At the AM05 level, Au4Zn2Al (I4/mmm) (remark: doubtful: it relaxed to a cell whose proportions differ from the given one's by over 8%) shows an E_form of -0.2 eV per atom.
According to GGA-PBEsol, orthorhombic Tl2PdSe2 (Immm, orthorhombic) has an E_form of -0.3 eV per atom.
At the r²SCAN level, trigonal Pb2CdBeTe4 (P3m1, trigonal) shows an E_form of -0.3 eV per atom.
At the vdW-DF-cx level, tetragonal SnPb9Si2 (P-4m2, tetragonal) (remark: doubtful: it includes the strain energy of another functional's geometry) shows an E_form of 0.4 eV per atom.
According to PET-OMat-S (machine-learned potential), tetragonal Zr2AgNiCu2In2 (P-4m2, tetragonal) has an E_form of -0.3 eV per atom.
According to GGA-PBEsol, Sn7STe6 (C2/m) has an E_form of -0.3 eV per atom.
According to HSE, tetragonal Li8Si (I4/mmm, tetragonal) (remark: doubtful: it includes the strain energy of another functional's geometry) has an E_form of -0.1 eV per atom.
According to WC, rhombohedral ScGe3O6H3 (R3m, rhombohedral) (remark: doubtful: it includes the strain energy of another functional's geometry) has an E_form of -1.4 eV per atom.
According to SevenNet-0+D3(BJ) (machine-learned potential), rhombohedral Sr3Ga2O6 (R-3c, rhombohedral) has an E_form of -2.4 eV per atom.
According to GGA-PBEsol, Mg2V3O8 (C2/m) has an E_form of -2.6 eV per atom.
At the r²SCAN level, orthorhombic C3Se2 (Cmce, orthorhombic) (remark: doubtful: it includes the strain energy of another functional's geometry) shows an E_form of 0.8 eV per atom.
At the HSE level, orthorhombic Ba2SnSb2 (Immm, orthorhombic) (remark: doubtful: it includes the strain energy of another functional's geometry) shows an E_form of -0.9 eV per atom.
At the PET-OMat-S (machine-learned potential) level, Ti5Cu3Ga2 (P3m1) shows an E_form of 0.0 eV per atom.
At the GGA-PBEsol level, BaNi2Si (Pmmn) shows an E_form of -0.5 eV per atom.
At the SevenNet-l3i5 (machine-learned potential) level, Fe3PtPdNi7 (Pmmm) shows an E_form of -0.1 eV per atom.
According to WC, monoclinic TaNbAsBi (Cm, monoclinic) (remark: doubtful: it includes the strain energy of another functional's geometry) has an E_form of -0.1 eV per atom.
At the r²SCAN+D3(BJ) level, trigonal PoSbBr (P3m1, trigonal) shows an E_form of -0.5 eV per atom.
According to GGA-PBEsol, CaNaAuGeS4 (C2) has an E_form of -0.9 eV per atom.
At the LAK level, monoclinic Ag2InGaGeO6 (C2, monoclinic) (remark: doubtful: it includes the strain energy of another functional's geometry) shows an E_form of -1.5 eV per atom.
At the GGA-PBEsol level, Sc2Ag (I4/mmm) shows an E_form of -0.1 eV per atom.
According to MACE-MPA-0 (machine-learned potential), tetragonal Ti4TaAl5 (P4/mmm, tetragonal) has an E_form of -0.4 eV per atom.
At the r²SCAN level, Sn5Ge2Si3 (Imm2) shows an E_form of 0.1 eV per atom.
At the SCAN level, rhombohedral NaBe4P3 (R-3m, rhombohedral) (remark: doubtful: it includes the strain energy of another functional's geometry) shows an E_form of -0.4 eV per atom.
According to HSE, tetragonal Mn2GeSe4 (I-42m, tetragonal) (remark: doubtful: it includes the strain energy of another functional's geometry) has an E_form of -0.7 eV per atom.
At the RPA@r²SCAN level, tetragonal CdPbTe2 (P4/mmm, tetragonal) (remark: doubtful: it includes the strain energy of another functional's geometry) shows an E_form of -0.4 eV per atom.
At the r²SCAN level, rhombohedral Hg3ZnSTe3 (R3m, rhombohedral) shows an E_form of -0.3 eV per atom.
At the BLYP level, Sc3IrO (R-3c) (remark: doubtful: it includes the strain energy of another functional's geometry) shows an E_form of -1.8 eV per atom.
According to r²SCAN, LiVTe2 (P-6m2) has an E_form of -0.5 eV per atom.
At the DFT-LDA level, Nb3Mo3Ni2 (P4mm) shows an E_form of 0.0 eV per atom.
At the PET-MAD-S 1.6 (machine-learned potential) level, CdYCu4 (F-43m) shows an E_form of -0.3 eV per atom.
According to PET-MAD-S 1.6 (machine-learned potential), tetragonal Zr2Sn (I4/mmm, tetragonal) has an E_form of -0.6 eV per atom.
At the DFT-LDA level, cubic Y3Tl (Pm-3m, cubic) shows an E_form of -0.3 eV per atom.